DFT results

According to r2SCAN+rVV10, Cd(SH)2 in P-1 has an E_hull of 28 meV per atom, an atomisation energy per atom of 2.82 eV per atom and a density of 3.23 g cm⁻³.
At the r2SCAN+rVV10 level, Cs3SmHo2S6 in C2/m (remark: 4f levels left out) shows an E_hull of 4 meV per atom and a density of 5.15 g cm⁻³.